Q: What does r2SCAN meta-GGA give for HfTa2C3 (Immm)?
A: The fluorine adsorption energy calculated with the r²SCAN functional is -1.686 eV.